First-principles data

According to r2SCAN, cubic NdMgNi4H7 [F-43m] has a Vzz at the Mg nucleus of 0.03 ×10²¹ V/m², a Vzz at the Ni nucleus of -1.93 ×10²¹ V/m², a ηQ(Ni) of 0.00, a magnitude of e²qQ/h at the Ni site of 7.57 MHz and a highest Ni NQR frequency of 3.78 MHz.